Simulation summary

At the r²SCAN + harmonic transition-state theory level, oxygen vacancy near the HfO₂/Si(001) interface (1.1 Å into the amorphous HfO2 from interface 1, the upper (001) face of Si against HfO2, total charge +1, reaction: H in the O vacancy → the vacancy + H on a nearby anion) (remark: one path at one site in one model; the products have a lower arrangement; only H's modes are counted; no tunnelling; not checked against measurements) shows a KIE (k_H/k_D) of the reverse reaction at 125 °C of 4.6 and a KIE (k_H/k_D) of the reverse reaction at 400 °C of 2.6. According to r²SCAN + harmonic transition-state theory, oxygen vacancy near the HfSiO₄/Si(001) interface (0.4 Å into the amorphous HfSiO4 from interface 1, the upper (001) face of Si against HfSiO4, total charge +1, reaction: H in the O vacancy → the vacancy + H on a nearby anion) (remark: one path at one site in one model; the products have a lower arrangement; only H's modes are counted; no tunnelling; not checked against measurements) has a KIE (k_H/k_D) of the reverse reaction at 125 °C of 3.3 and a KIE (k_H/k_D) of the reverse reaction at 400 °C of 2.1. At the r²SCAN + harmonic transition-state theory level, O vacancy in the vicinity of the a-InGaZnO₄/a-SiO₂ interface (1.2 Å into the amorphous InGaZnO4 from interface 2, total charge +1, reaction: H in the O vacancy → the vacancy + H on a nearby anion) (remark: one path at one site in one model; the products have a lower arrangement; only H's modes are counted; no tunnelling; not checked against measurements) shows a KIE (k_H/k_D) of the reverse reaction at 125 °C of 4.4 and a KIE (k_H/k_D) of the reverse reaction at 400 °C of 2.4. At the r²SCAN + harmonic transition-state theory level, a near-interface Si dangling bond with two C and one N back-bonds at nitrided SiO₂ on 4H-SiC(112̄0) (0.6 Å into the 4H-SiC from interface 2, total charge -1, reaction: Si-H → H in one of that atom's back bonds) (remark: one path at one site in one model; the bonds that change differ from those named; only H's modes are counted; no tunnelling; the same calculation in HSE06 missed its lab check) shows a KIE (k_H/k_D) of the reverse reaction at 125 °C of 2.3 and a KIE (k_H/k_D) of the reverse reaction at 400 °C of 1.7. At the r²SCAN + harmonic transition-state theory level, an O vacancy near the interface of amorphous HfO2 on amorphous SiO2 (1.5 Å into the amorphous SiO2 from interface 1, total charge 0, reaction: the O vacancy + H2 → 2 H on its cations) (remark: one path at one site in one model; the H2 is bound to the site; only H's modes are counted; no tunnelling; not checked against measurements) shows a KIE (k_H/k_D) of the reverse reaction at 125 °C of 1.9 and a KIE (k_H/k_D) of the reverse reaction at 400 °C of 1.6. According to r²SCAN + harmonic transition-state theory, a regular Si-Si bond near the interface of SiO2 on Si0.75Ge0.25(001) strained to Si (1.6 Å into the Si0.75Ge0.25 from interface 1, total charge 0, reaction: Si-Si + HF → Si-F + H-Si) (remark: one path at one site in one model; the products have a lower arrangement; only H's modes are counted; no tunnelling; not checked against measurements) has a KIE (k_H/k_D) of the reverse reaction at 125 °C of 2.3 and a KIE (k_H/k_D) of the reverse reaction at 400 °C of 1.8. At the r²SCAN + harmonic transition-state theory level, a normal As–As bond in the vicinity of the In₀.₅Ga₀.₅As(001)/Al₂O₃ interface (In₀.₅Ga₀.₅As with As termination) (1.2 Å into the In0.5Ga0.5As from interface 1, the upper As-terminated (001) face of In0.5Ga0.5As against Al2O3, total charge 0, reaction: among the atoms of As-As + HF, a step that breaks As-As, Al-O and F-H and forms As-As, As-H, Al-F and Al-F) (remark: one path at one site in one model; a more direct path may be much lower; an end point may not be fully relaxed; only H's modes are counted, with one too many at the saddle; no tunnelling; not checked against measurements) shows a KIE (k_H/k_D) of the reverse reaction at 125 °C of 0.8 and a KIE (k_H/k_D) of the reverse reaction at 400 °C of 0.9. According to r²SCAN + harmonic transition-state theory, O vacancy in the vicinity of the a-InGaZn₄O₇/a-HfO₂ interface (6.7 Å into the amorphous InGaZn4O7 from interface 1, total charge +2, reaction: H in the O vacancy + H on a nearby anion → the vacancy + H2) (remark: one path at one site in one model; an end point may not be fully relaxed; may include a change elsewhere in the stack; only H's modes are counted, with one too many at the saddle; no tunnelling; not checked against measurements) has a KIE (k_H/k_D) of the reverse reaction at 125 °C of 1.5 and a KIE (k_H/k_D) of the reverse reaction at 400 °C of 1.4. According to r²SCAN + harmonic transition-state theory, a regular Ge-O bond near the interface of GeO2 on Ge(001) (1.4 Å into the amorphous GeO2 from interface 1, total charge 0, reaction: Ge-O + HF → Ge-F + H-O) (remark: one path at one site in one model; may include a change elsewhere in the stack; the bonds that change differ from those named; more than one step, with one saddle converged; only H's modes are counted, with one too many at the saddle; no tunnelling; not checked against measurements) has a KIE (k_H/k_D) of the reverse reaction at 125 °C of 1.1 and a KIE (k_H/k_D) of the reverse reaction at 400 °C of 1.0. At the r²SCAN + harmonic transition-state theory level, an O vacancy near the interface of amorphous HfO2 on amorphous InGa3Zn2O8 (0.2 Å into the amorphous HfO2 from interface 1, total charge 0, reaction: the O vacancy + H2 → 2 H on its cations) (remark: one path at one site in one model; the products have a lower arrangement; only H's modes are counted, with one too many at the saddle; no tunnelling; not checked against measurements) shows a KIE (k_H/k_D) of the reverse reaction at 125 °C of 1.7 and a KIE (k_H/k_D) of the reverse reaction at 400 °C of 1.2. According to r²SCAN + harmonic transition-state theory, defect-free O site near the all-amorphous interface of HfO₂ on In₃GaZn₂O₈ (4.0 Å into the amorphous In3GaZn2O8 from interface 1, total charge +1, reaction: O-H → H on another O, sought towards the channel's middle) (remark: one path at one site in one model; the products have a lower arrangement; only H's modes are counted, with one too many at the saddle; no tunnelling; not checked against measurements) has a KIE (k_H/k_D) of the reverse reaction at 125 °C of 2.0 and a KIE (k_H/k_D) of the reverse reaction at 400 °C of 1.5. At the r²SCAN + harmonic transition-state theory level, a dangling bond of N3≡Ga• type near the SiO₂ interface with both polar faces of GaN (0.7 Å into the GaN from interface 1, the Ga face, (0001), of GaN against SiO2, total charge 0, reaction: Ga• + H2 → Ga-H + H) (remark: one path at one site in one model; the released atom ends up bonded, not free; only H's modes are counted; no tunnelling; not checked against measurements) shows a KIE (k_H/k_D) of the reverse reaction at 125 °C of 3.2 and a KIE (k_H/k_D) of the reverse reaction at 400 °C of 2.0. At the r²SCAN + harmonic transition-state theory level, a near-interface N dangling bond back-bonded to two Si for Si₃N₄ on polar GaN faces (3.3 Å into the amorphous Si3N4 from interface 2, the N face, (000-1), of GaN against Si3N4, total charge 0, reaction: N-H → bare N + H on a nearby anion) (remark: one path at one site in one model; only H's modes are counted; no tunnelling; not checked against measurements) shows a KIE (k_H/k_D) of the reverse reaction at 125 °C of 3.3 and a KIE (k_H/k_D) of the reverse reaction at 400 °C of 2.1. At the r²SCAN + harmonic transition-state theory level, O vacancy in the vicinity of the a-InGaZnO₄/a-HfO₂ interface (0.0 Å into the amorphous HfO2 from interface 1, total charge +1, reaction: H in the O vacancy → the vacancy + H on a nearby anion) (remark: one path at one site in one model; an end point may not be fully relaxed; may include a change elsewhere in the stack; more than one step, with one saddle converged; only H's modes are counted; no tunnelling; not checked against measurements) shows a KIE (k_H/k_D) of the reverse reaction at 125 °C of 5.3 and a KIE (k_H/k_D) of the reverse reaction at 400 °C of 2.8. At the r²SCAN + harmonic transition-state theory level, O vacancy in the vicinity of the a-InGaZn₄O₇/a-Al₂O₃ interface (1.9 Å into the amorphous Al2O3 from interface 1, total charge +2, reaction: H in the O vacancy + H on a nearby anion → the vacancy + H2) (remark: one path at one site in one model; only H's modes are counted; no tunnelling; not checked against measurements) shows a KIE (k_H/k_D) of the reverse reaction at 125 °C of 2.9 and a KIE (k_H/k_D) of the reverse reaction at 400 °C of 2.3. According to r²SCAN + harmonic transition-state theory, a regular O atom near the interface of amorphous Al2O3 on amorphous InGaZnO4 (1.4 Å into the amorphous Al2O3 from interface 2, total charge +1, reaction: among the atoms of O-H, a step that breaks In-O, In-O, In-O, Zn-O, O-Al, O-H, Al-O and Al-O and forms In-O, In-O, In-O, O-Al, O-Al and O-H) (remark: one path at one site in one model; a more direct path may be much lower; may include a change elsewhere in the stack; an end point may not be fully relaxed; the products have a lower arrangement; only H's modes are counted; no tunnelling; not checked against measurements) has a KIE (k_H/k_D) of the reverse reaction at 125 °C of 2.6 and a KIE (k_H/k_D) of the reverse reaction at 400 °C of 1.9.